Simulation summary

Zr3Co on amorphous Al2O3 by r2SCAN meta-GGA (remark: a learned potential made the glass) → work function of the parted electrode 3.347 eV, unrelaxed work of separation 3.533 J/m²
largely disordered La₃Os/a-HfSiO₄ interface by r2SCAN meta-GGA (remark: a learned potential made the glass) → work function of the parted electrode 2.640 eV, unrelaxed work of separation 3.121 J/m²
PtTa/a-ZrO₂ interface by r2SCAN meta-GGA (remark: a learned potential made the glass) → work function of the parted electrode 4.297 eV, unrelaxed work of separation 3.193 J/m²
Pt₃Y/a-HfSiO₄ interface by r2SCAN meta-GGA (remark: a learned potential made the glass) → work function of the parted electrode 3.389 eV, unrelaxed work of separation 1.606 J/m²
largely disordered BeW/a-Al₂O₃ interface, interfacial oxygen 4.5 nm⁻² by r2SCAN meta-GGA (remark: a learned potential made the glass) → work function of the parted electrode 4.739 eV
CuNi on amorphous HfO2 by r2SCAN meta-GGA (remark: a learned potential made the glass) → work function of the parted electrode 4.433 eV, unrelaxed work of separation 1.555 J/m²
largely disordered PdZr/a-Al₂O₃ interface, interfacial oxygen 4.5 nm⁻² by r2SCAN meta-GGA (remark: a learned potential made the glass) → work function of the parted electrode 4.134 eV
crystalline Nb₃TaN₄/a-HfO₂ interface, interfacial oxygen 2 nm⁻² by r2SCAN meta-GGA (remark: a learned potential made the glass) → work function of the parted electrode 5.104 eV, unrelaxed work of separation 4.070 J/m²
crystalline Cr₃Ir/a-Al₂O₃ interface, interfacial oxygen 7 nm⁻² by r2SCAN meta-GGA (remark: a learned potential made the glass) → work function of the parted electrode 5.320 eV, unrelaxed work of separation 1.255 J/m²
AlZn/a-ZrO₂ interface by r2SCAN meta-GGA (remark: a learned potential made the glass) → work function of the parted electrode 4.158 eV, unrelaxed work of separation 1.755 J/m²
largely disordered Ti₃Ni/a-Al₂O₃ interface, interfacial oxygen 7 nm⁻² by r2SCAN meta-GGA (remark: a learned potential made the glass) → work function of the parted electrode 3.546 eV
largely disordered PtZr/a-ZrO₂ interface by r2SCAN meta-GGA (remark: a learned potential made the glass) → work function of the parted electrode 3.446 eV, unrelaxed work of separation 3.955 J/m²